Computed values

Calculations on Co3NiSi4 (No. 146) with DFT-LDA yield a computed band gap of 0.0 eV.